First-principles data

## ordered GaAs₀.₅Sb₀.₅ (space group Cm, #8), in the Al₂AsSb lattice
DFT (PBEsol) results
calculated band gap: 0.00 eV
measured: unstrained GaAs0.5Sb0.5 (alloy, F-43m): band gap 0.81 eV

## ordered InAs₀.₅P₀.₅ (space group P4̄m2, #115)
DFT (PBEsol) results
calculated band gap: 0.00 eV

## Mg1 O2 Sn1 (space group P4mm, #99)
r2SCAN+rVV10 results
calculated band gap: 1.69 eV

## Ge1 O8 Ti3 (space group P3m1, #156), (112̄0) plane strained biaxially by +2%
PBE0 results
calculated band gap: 5.68 eV